First-principles data

tetragonal HfCrGe [No. 139] was studied in DFT-r2SCAN, where its volume per atom equals 17 Å^3/atom.